La2PtNi3 (space group R-3m); HISS (remark: without LO-TO splitting); ω_max(Γ): 220 1/cm
LaLuCu2O4 (space group P-3m1); SevenNet-l3i5 (machine-learned potential) (remark: without LO-TO splitting); ω_max(Γ): 717 1/cm
Hg4Mg3Se2Te5 (space group R3m); PET-OMAD-S (machine-learned potential) (remark: without LO-TO splitting); ω_max(Γ): 285 1/cm
Si (elemental silicon) (space group C2/m), (010) in-plane biaxial strain of +2.4%; GFN1-xTB (tight binding) (remark: without LO-TO splitting); ω_max(Γ): 431 1/cm; vs measured: unstrained Si (Fd-3m): highest zone-centre phonon = 520 cm⁻¹ (Raman scattering)
TiTaNiSi5 (space group P4/mmm); HSE12 (remark: without LO-TO splitting); ω_max(Γ): 384 1/cm
SrMnSO6 (space group P312); DFT (PBEsol) (remark: without LO-TO splitting); ω_max(Γ): 756 1/cm
hcp Pd (space group P63/mmc); PET-OMat-S (machine-learned potential) (remark: without LO-TO splitting); ω_max(Γ): 205 1/cm
K8AgAuBr6 (space group Immm); PET-OMAD-S (machine-learned potential) (remark: without LO-TO splitting); ω_max(Γ): 138 1/cm
In5P2As2Sb (space group R3m); GFN1-xTB (tight binding) (remark: without LO-TO splitting); ω_max(Γ): 332 1/cm
C4F6 (space group R-3m); HSE06+D3 (remark: without LO-TO splitting); ω_max(Γ): 2443 1/cm
Ta7W5 (space group Cmmm); PET-OMat-S (machine-learned potential) (remark: without LO-TO splitting); ω_max(Γ): 188 1/cm
CuPTe3 (space group Cmc21); MACE-MPA-0 (machine-learned potential) (remark: without LO-TO splitting); ω_max(Γ): 205 1/cm